K2TaBr2Cl4 in C2/m, monoclinic by r²SCAN+rVV10 -> sizes of spin moments (with spin-orbit coupling, Ta) 0.53 μB